formula & symmetry & case & method & relative area of the {001} form in the equilibrium morphology [%] \\
\hline
tetragonal YIr(CN)$_4$ & I4/m & face: (0 0 1) & r2SCAN+rVV10 & 53 \\
tetragonal Li$_2$Pt$_2$B & P4/mbm & face: (0 0 1) & r2SCAN meta-GGA & 34 \\
tetragonal BaOs$_2$B$_2$ & I4/mmm & face: (0 0 1) & r2SCAN meta-GGA & 42 \\
tetragonal BaCa$_4$O$_5$ & I4/m & face: (0 0 1) & r2SCAN meta-GGA & 36 \\